- polar Pca2₁ phase of Hf$_{0.75}$Zr$_{0.25}$O$_2$ with 3.12 cat.% Ti, fully relaxed, single Hf$_{23}$Zr$_8$TiO$_{64}$ SQS: r²SCAN+rVV10 mean Born effective charge of Ti 5.19 e, mean Born effective charge of Hf 5.24 e, mean Born effective charge of Zr 5.32 e, mean Born effective charge of O -2.63 e